Computed values

## ordered NaVBr2.5Cl0.5 (space group No. 38)
PET-OMat-S (machine-learned potential) results
remark: not the ground state
atomic volume: 30.8 Å^3/atom

## WZ AlAs
r²SCAN results
E − E_ZB: 6.52 meV/atom

## Ga2TiMg (space group No. 123)
DFT-LDA results
remark: without LO-TO splitting
highest Γ-point phonon frequency: 331 cm⁻¹

## Ag2Bi2SeTe3 (space group C2/m)
HISS results
computed energy band gap: 0.65 eV